Simulation summary

At the r2SCAN-L level, Mo2Si (space group I4/mmm, No. 139) shows an average DOS within approximately ±0.2 eV of the Fermi level of 0.705 states/eV per atom and a mean magnitude of the group velocity on the Fermi surface of 4.096 10⁵ m/s.
According to rVV10, TiIr2Al (space group Fm-3m) has a lowest optical phonon frequency at Γ (imaginary shown as negative) of 67.66 1/cm.